Calculated properties

Cs3RbNa2As2 (P3m1), (11-20) surface, 10.8 Å film by WC (remark: doubtful: it includes the strain energy of another functional's geometry) → surface energy γ 0.34 J m⁻²
MoPt3Cu2 (No. 123), (101) facet, 8.0 Å film by GGA-PBEsol → surface energy γ 2.41 J m⁻²
LiYF4 (YLF) (No. 88), (001) facet, 13.3 Å film by GGA-PBEsol → surface energy γ 0.71 J m⁻²
Co2NiAg (P4mm), (110) surface, 3.7 Å film by GGA-PBEsol → surface energy γ 2.02 J m⁻²
TiGaAl (No. 141), (001) facet, 18.0 Å film by SG4 → surface energy γ 1.85 J m⁻²
Hf5Pd3 (P4/mmm), (110) surface, 11.4 Å film by MACE-MPA-0 (machine-learned potential) → surface energy γ 1.55 J m⁻²
Sr2Sn3O8 (No. 12), (110) facet, 5.6 Å film by rigid-ion Morse (force field) → surface energy γ 1.21 J m⁻²
Y5Ag (No. 123), (110) facet, 7.5 Å film by HSE06 hybrid DFT (remark: doubtful: it includes the strain energy of another functional's geometry) → surface energy γ 0.93 J m⁻²
TlAt (Fm-3m), (001) surface, 7.0 Å film by GGA-PBEsol → surface energy γ 0.09 J m⁻²
Zn2AlNO2 (Cmc21), (100) surface, 14.2 Å film by WC (remark: doubtful: it includes the strain energy of another functional's geometry) → surface energy γ 0.86 J m⁻²
HfNiGe (No. 62), (100) facet, 6.4 Å film by HSE06 hybrid DFT (remark: doubtful: it includes the strain energy of another functional's geometry) → surface energy γ 2.44 J m⁻²
HfTa4Ir5 (No. 123), (110) facet, 8.1 Å film by HSE06 hybrid DFT (remark: doubtful: it includes the strain energy of another functional's geometry) → surface energy γ 2.90 J m⁻²
Fe8Pt (No. 139), (100) facet, 8.6 Å film by r2SCAN meta-GGA (remark: doubtful: it includes the strain energy of another functional's geometry) → surface energy γ 2.44 J m⁻²
Rb2CrCl4 (rubidium tetrachlorochromate(II)) (No. 139), (100) facet, 12.4 Å film by r²SCAN+rVV10 (remark: doubtful: it includes the strain energy of another functional's geometry) → surface energy γ 0.29 J m⁻²
ordered CdS0.4Te0.6 (No. 44), (100) facet, 6.6 Å film by GAM (remark: doubtful: it includes the strain energy of another functional's geometry) → surface energy γ 0.24 J m⁻²
CuSnSbSe3 (No. 11), (001) facet, 8.7 Å film by GGA-PBEsol → surface energy γ 0.21 J m⁻²
CoNi4Cu5 (No. 12), (100) facet, 18.6 Å film by WC (remark: doubtful: it includes the strain energy of another functional's geometry) → surface energy γ 2.63 J m⁻²
Hf2Ni2Sn (No. 136), (100) facet, 14.0 Å film by GGA-PBEsol → surface energy γ 2.11 J m⁻²
CsSrBr3 (cesium strontium bromide) (No. 161), (11-20) facet, 4.2 Å film by MACE-MPA-0 (machine-learned potential) (remark: doubtful) → surface energy γ 0.20 J m⁻²
CaMnRuSi2 (I-4m2), (100) surface, 7.9 Å film by PET-OMat-S (machine-learned potential) → surface energy γ 1.70 J m⁻²
ordered Sr0.8Ca0.2O (No. 87), (001) facet, 10.1 Å film by r2SCAN meta-GGA → surface energy γ 0.63 J m⁻²
Sr2BiI (No. 166), (11-20) facet, 7.3 Å film by r2SCAN meta-GGA → surface energy γ 0.59 J m⁻²
TaNb2Ru5 (No. 55), (100) facet, 8.1 Å film by r2SCAN meta-GGA → surface energy γ 2.99 J m⁻²
IrCuZnGa (No. 119), (100) facet, 7.6 Å film by r²SCAN+SOC → surface energy γ 1.59 J m⁻²